We ran r²SCAN on Pd₃Y₅ (space group P6₃/mcm) and found that its formation energy from the elements is -0.67 eV atom⁻¹.

We ran r2SCAN+rVV10 on an UPb₂O₅(001) slab (space group C2/c) (against: water) and found that its ionisation potential from a semi-local functional is 5.62 eV and its electron affinity Eea calculated with a semilocal XC functional is 3.83 eV.